r2SCAN+rVV10 predicts that the reaction 1/2 H2(g) → H(surface) on GaAs(110) slab, initially bare, with H surface coverage of 8.9 atoms per square nanometre (1.35 nm² cell) (remark: this method missed its lab check on metals) has a cumulative average reaction energy up to this coverage, starting from zero of -0.18 eV and a mean energy change of the reaction on going from 5.9 nm⁻² to this coverage of -0.24 eV.